| compound | space group | case | theory | remark | result |
|---|---|---|---|---|---|
| alpha-Al$_{2}$O$_{3}$ | - | Ru$_{\mathrm{Al}}$, charge state -1, free-carrier scattering neglected, defect concentration 1 × 10²⁰ cm⁻³ | PBEsol (partly with r²SCAN force constants) + T-matrix and Boltzmann transport | the same calculation in r2SCAN missed its lab check on dopants that give free carriers | mean rate of pure mass-difference scattering of phonons by defects at 2 THz 0.80 ns⁻¹; mean rate of pure mass-difference scattering of phonons by defects at 3 THz 6.5 ns⁻¹; mean rate of pure mass-difference scattering of phonons by defects at 4 THz 50 ns⁻¹; mean rate of pure mass-difference scattering of phonons by defects at 6 THz 160 ns⁻¹; mean rate of pure mass-difference scattering of phonons by defects at 8 THz 74 ns⁻¹; mean rate of pure mass-difference scattering of phonons by defects at 12 THz 38 ns⁻¹ |
| gas-phase dissociative ionization e⁻ + TeCl(NEtMe) → Te(NEtMe) + Cl⁺ + 2 e⁻ | - | - | ωB97M-V//ωB97X-D3(BJ) | not checked against measurements | reaction threshold energy from thermochemistry at 0 K 15.73 eV |
| the reaction cyclo[C(CH2CH3)CH2CH2CHCH]* → EtCpH* + H* on Al/Ni-terminated NiAl(110) | - | EtCpH: 1-ethylcyclopentadiene | rev-vdW-DF2 | this method missed its lab check | forward activation barrier from the adsorbed reactant 0.65 eV |
| CsCl-type RuAl(110) with one adsorbed Ru atom per cell | - | 101 Å² surface cell | r²SCAN | not checked against measurements | k∥-conserving fraction of electron reflection 0.54; interband share of electron reflection 0.41 |
| dimer-reconstructed Si(100)-(2×1) surface with each dimer atom capped by one Cl | - | etch step (*Ge)2SiCl2 → the surface without it + SiCl2(g) (SiCl2 leaving; once the site has reacted with 1 Cl2; Ge in place of three of the site's Si neighbours), 1.18 nm² surface cell | rev-vdW-DF2//r²SCAN+rVV10 | r2SCAN+rVV10 missed its lab check on barriers; includes the strain of a crowded layer; the saddle may be that of another motion | activation energy 0.66 eV; energy barrier of the back reaction from the adsorbed products 0.06 eV; E$_{a}$,overall (largest rise from any state to a later one, incl. desorption) 0.85 eV |
| Al$_{2}$YSi$_{2}$ | P$\bar{3}$m1 | r2SCAN-optimized geometry | r²SCAN + Boltzmann transport with a constant relaxation time | this method missed its lab check on Hall coefficients for a constant mean free path; so anisotropic that a polycrystal's value can lie far from the mean | ordinary R$_{H}$ at 295 K (H ∥ a, low-field limit, negative if electron-like) -1.71 ×10⁻¹⁰ m³/C; ordinary Hall resistivity per unit field ρ$_{H}$/B at 295 K for weak B along c (negative for electron-like conduction) -2.09 ×10⁻¹⁰ m³/C; ordinary R$_{H}$ at 295 K (low-field limit, directional average, negative if electron-like) -1.83 ×10⁻¹⁰ m³/C |
| solid Hf(C11H19O4)2(OtBu)2 (C11H19O4 has SMILES CC(C)(C)OC(=O)C=C([O-])OC(C)(C)C) | - | hypothetical molecular crystal isostructural with the Zr analogue, space group P$\bar{1}$, 4 f.u. per primitive cell, ordered approximation to a disordered crystal | rev-vdW-DF2 | - | mass density 1.377 g/cc |
| monoclinic ZrO$_{2}$ | - | Cu$_{\mathrm{Zr}}$, charge +1, spin 1, about C1 symmetry, nucleus: Zr with 7 O at 2.04 to 2.36 Å, 2.36 Å from the atom with the most spin | DD-PBE0 on HSE06 geometries | not checked against measurements; a lower, rearranged state exists | C$_{Q}$(⁹¹Zr) -35.9 MHz |
| TiN | - | - | r²SCAN+rVV10//rev-vdW-DF2 | not checked against measurements | Δ$_{f}$G at T = 200 °C, harmonic, referenced to Ti(s) + N$_{2}$(g) at p(N$_{2}$) = 1 bar -1.798 eV per atom; Δ$_{f}$G at T = 300 °C, harmonic, referenced to Ti(s) + N$_{2}$(g) at p(N$_{2}$) = 1 bar -1.749 eV per atom; Δ$_{f}$G at T = 400 °C, harmonic, referenced to Ti(s) + N$_{2}$(g) at p(N$_{2}$) = 1 bar -1.701 eV per atom |
| an O vacancy holding one H in amorphous InGaZnO4 of low density (4.75 g/cm³) | - | mean over sites | HISS | a learned potential made the glass; not checked against measurements | minimum barrier for a single hop converting M–H to hydroxyl, q = +1 1.47 eV; lowest single-jump barrier, M–H → M′–H, charge +1 1.74 eV |
| ClF$_{3}$/α-cristobalite SiO$_{2}$(101), surface groups: 2.4 OSiMe3 nm⁻² + 2.4 OH nm⁻² | - | molecularly adsorbed at 0.61 per nm² | HSE06-D3//r²SCAN+rVV10 | not checked against measurements; distant slab atoms move, so it may depend on the cell's size; one of several forms of this termination; at best metastable, as a reacted form is lower in r2SCAN+rVV10 | adsorption energy, negative when adsorption is favourable -0.54 eV |
| a-In–Ga–Zn–O with cation ratio In:Ga:Zn = 5:1:3 | - | H atom (neighbours Zn at 1.68 Å (which has 4 O), In at 1.74 Å (4 O); nearest O at 2.44 and 2.45 Å) at interstitial H (charge -1; as H on metal; nearest metals Zn at 1.7 Å, In at 1.7 Å, Zn at 2.5 Å, In at 3.1 Å and In at 3.3 Å) | HSE06 on r²SCAN geometries | such values missed their lab check, which had only other elements; a learned potential made the glass; usually not the lowest form at this charge | ²H quadrupole coupling constant C_Q 0.099 MHz; quadrupolar asymmetry parameter η$_{Q}$ 0.05 |
| Hf$_{0.5}$Zr$_{0.5}$O$_{2}$ with the monoclinic P21/c structure, Ca acceptors on 3.12% of the cation sublattice, O-site vacancies (1.56%) providing charge compensation | - | film constrained in plane to the (001) net of the polar phase, biaxially strained by +2%, own lowest-energy orientation, alloy modeled by one Zr$_{16}$Hf$_{15}$CaO$_{63}$ SQS | r²SCAN | not checked against measurements | mean static relative permittivity at constant strain 18.7; clamped static ε$_{⊥}$ with the long axis and the twofold axis in-plane 20.9; direction-averaged optical permittivity 4.63; lowest principal static dielectric constant at constant strain 15.8; middle principal static relative permittivity at fixed strain 19.2; highest principal static k value at fixed strain 21.0 |
| amorphous HfSiO4 | - | one N2 molecule, at one cell's lowest site, centred 3.1 Å from the nearest atom of the undisturbed glass, closest contact N to Hf 2.71 Å | PBE0-D3(BJ) on r²SCAN+rVV10 geometries | not checked against measurements; a learned potential made the glass; bonds of the glass change | energy of solution from the gas phase (negative if energetically favourable) -0.37 eV |
| surface reaction Al(Me-amd)I(ads) → AlI(ads) + Me-amd(ads) on CoAl(110) with mixed Al/Co termination | - | Me-amd: N,N'-dimethylacetamidinate | harmonic transition-state theory on RPBE//rev-vdW-DF2 | a bond is so stretched that an adsorbate may be little more than its pieces; the barrier may be far too high, as the path may not begin at the reactant's lowest pose | log10 of the rate constant of the forward reaction in s⁻¹ at 200 °C -4.8; log10 of the rate constant of the forward reaction in s⁻¹ at 300 °C -2.2; log10 of the rate constant of the forward reaction in s⁻¹ at 400 °C -0.4 |
| amorphous gallium zinc oxide with an atomic Ga:Zn ratio of 1:1 | - | Ga atom (with a share of the trapped electrons; neighbours O at 1.86, 1.87 and 2.01 Å; nearest metal Ga at 2.38 Å; 4.33 Å from the defect) at an O vacancy holding one H (charge -1; as H on metal; the missing O was bonded to 3 Ga; nearest metals Ga at 1.8 Å, Ga at 1.9 Å, Ga at 2.3 Å, Zn at 3.1 Å and Zn at 3.2 Å) | r²SCAN | such values missed their lab check; a learned potential made the glass; metals trap two of the electrons, and in HSE06 such forms are almost never as stable as charge +1; the sign means little, as η is near 1 | ⁷¹Ga quadrupolar coupling constant C_Q 29.4 MHz; quadrupolar asymmetry parameter η$_{Q}$ 0.87 |